crystal	symmetry	system	method	substitution energy E_sub [eV]
tetragonal GaGeMn	P4/nmm	In_Ga, 1 of 8 replaced	MACE-MPA-0 (machine-learned potential)	0.76